When a 2D sheet of tungsten diselenide (WSe2) is calculated with r2SCAN+rVV10, the E_vac − E_CBM is 3.57 eV.

When a 2D sheet of Y2Te2Se is calculated with hybrid DFT (HSE06), the E_vac − E_CBM is 4.85 eV.